crystal; space group; theory; result
GeSF2; Pnna; r2SCAN+rVV10; E_form -1.73 eV atom⁻¹
BiIrBr6; C2; r2SCAN+rVV10; "hole effective mass along a direction 8° from [101] 1.9 m_e; hole effective mass along a direction 6° from [10−1] 2.3 m_e; m_h* along b 3.8 m_e"
Sc4Co3Au; P4/mmm; r²SCAN; "unscreened Drude plasma energy 4.54 eV; energy of the lowest-lying plasmon 13.09 eV; percentage of solar radiation absorbed by an opaque slab 50 %; visible transmittance T_vis at a film thickness of 10 nm 31 %; spectral extent of optical hyperbolicity 0.00 eV; average interband ε₂ between 800 and 2500 nm 15"
La6YIn2; C2/m; r²SCAN; "unscreened Drude plasma energy 2.37 eV; minimum Drude plasma frequency over polarization directions 2.21 eV; energy of the lowest-lying plasmon 10.73 eV; plasmonic figure of merit −ε′/ε″ at 633 nm 0.49; percentage of solar radiation absorbed by an opaque slab 33 %; visible transmittance T_vis at a film thickness of 10 nm 20 %"
Sr2Pt3Al4Ge; P-4m2; r²SCAN; "L* 86; a* value -4; yellowness (b*) 9; C* 10"
Pd3PtGe4; Pm; r²SCAN; average interband ε₂ between 800 and 2500 nm 30
PdVTe6; P-1; r2SCAN+rVV10; volume per atom 27.1 Å3/atom
Gd3CuSnS7; P63; r²SCAN; "average Bader volume of Gd 16.8 Å³; average Bader volume of Cu 13.6 Å³; average Bader volume of Sn 16.3 Å³; average Bader volume of S 25.9 Å³"
Sc3AlO6; Cmc21; r²SCAN; "G 75.8 GPa; elastic modulus (E) 199 GPa; Poisson's ratio ν 0.31; crystal density 3.94 g cm⁻³; B 174 GPa; universal anisotropy index A^U 1.3"
Rb2IrNb3O12; R-3m; r²SCAN; "Curie point T_c 80 K; T_MFA 111 K; Weiss temperature θ_W 111 K; total magnon bandwidth W_mag 58 meV"
CoIr3; P4/mmm; r²SCAN; Co atomic magnetic moment μ(Co) 1.91 μ_B
Ba2RhIn2; C2/m; r²SCAN; ρλ figure of merit along the worst transport axis 47.3 ×10⁻¹⁶ Ω m²